Calculated properties

Compound  Symmetry  Theory  Remark  Energy of mixing from Mg4Mn4Si3Ge and Mg4Mn4Sn3Ge in the I4mm structure [meV/atom]
tetragonal Mg4Mn4SnSi2Ge  I4mm, no. 107  SCAN  doubtful: it includes the strain energy of another functional's geometry  24.14